According to DFT-PBEsol, polar orthorhombic (Pca21) HfO2 with Ga on 9.38% of the cation sites and V on 9.38% of the cation sites (stress-free, one quasi-random Hf26Ga3V3O64 cell, single domain, axis 1 the long one and 3 along the polarization as counted from fluorite) (remark: not checked against measurements) has a stiffness matrix element C11 of 236 GPa, a stiffness matrix element C22 of 340 GPa, a stiffness matrix element C33 of 347 GPa, a stiffness matrix element C23 of 124 GPa, a stiffness matrix element C13 of 71 GPa and a stiffness matrix element C12 of 95 GPa.